Simulation summary

| Crystal | Symmetry | Case | Theory | Remark | Result |
|---|---|---|---|---|---|
| m-HfO$_{2}$ | - | missing Hf atom neighboring F on the O site (VHf–FO) | HSE06 | the host may rearrange around F_O–v_Hf(0); the host may rearrange around v_Hf(0) | E$_{bind}$ (energy cost of separating the pair) for neutral defects 4.60 eV |
| wurtzite GaN | P6$_{3}$mc, hexagonal | C on the Ga site neighboring Al on the Ga site (CGa–AlGa) | HSE06 | - | E$_{bind}$ (energy cost of separating the pair) for $\mathrm{Al_{Ga}}^{0}$ + $\mathrm{C_{Ga}}^{+2}$ ⇌ ($\mathrm{Al_{Ga}}$–$\mathrm{C_{Ga}}$)$^{+2}$ -0.03 eV; E$_{bind}$ (energy cost of separating the pair) for $\mathrm{Al_{Ga}}^{0}$ + $\mathrm{C_{Ga}}^{+1}$ ⇌ ($\mathrm{Al_{Ga}}$–$\mathrm{C_{Ga}}$)$^{+1}$ -0.07 eV |
| alpha-quartz SiO$_{2}$ | - | B on the Si site neighboring As on the Si site (BSi–AsSi) | HSE06 | - | E$_{bind}$ (energy cost of separating the pair) for $\mathrm{As_{Si}}^{+1}$ + $\mathrm{B_{Si}}^{0}$ ⇌ ($\mathrm{As_{Si}}$–$\mathrm{B_{Si}}$)$^{+1}$ 0.25 eV; E$_{bind}$ (energy cost of separating the pair) for $\mathrm{As_{Si}}^{+1}$ + $\mathrm{B_{Si}}^{-1}$ ⇌ ($\mathrm{As_{Si}}$–$\mathrm{B_{Si}}$)$^{0}$ 1.42 eV |
| sapphire (Al$_{2}$O$_{3}$) | - | Zn on the Al site neighboring F on the O site (ZnAl–FO) | HSE06 | - | E$_{bind}$ (energy cost of separating the pair) for $\mathrm{F_{O}}^{+1}$ + $\mathrm{Zn_{Al}}^{0}$ ⇌ ($\mathrm{F_{O}}$–$\mathrm{Zn_{Al}}$)$^{+1}$ 0.39 eV; E$_{bind}$ (energy cost of separating the pair) for $\mathrm{F_{O}}^{+1}$ + $\mathrm{Zn_{Al}}^{-1}$ ⇌ ($\mathrm{F_{O}}$–$\mathrm{Zn_{Al}}$)$^{0}$ 0.86 eV; E$_{bind}$ (energy cost of separating the pair) for $\mathrm{F_{O}}^{-1}$ + $\mathrm{Zn_{Al}}^{-1}$ ⇌ ($\mathrm{F_{O}}$–$\mathrm{Zn_{Al}}$)$^{-2}$ 0.89 eV |